At the RPBE level, a (110)-oriented gamma-brass Ag9In4 surface (remark: relaxed again to a volume 8% larger than its try's) shows a S adsorption energy (RPBE) of -0.64 eV.
According to RPBE, a (110)-oriented In7Pd6Rh2Zn surface in No. 227 has a S adsorption energy (RPBE) of -0.89 eV.
At the RPBE level, the (001) surface of AgHg in Pmma (slab: large) (remark: relaxed again to a volume 15% larger than its try's) shows a S adsorption energy (RPBE) of -0.08 eV.
At the RPBE level, Ni18SiSb17 in Cm shows a S adsorption energy (RPBE) of -1.23 eV.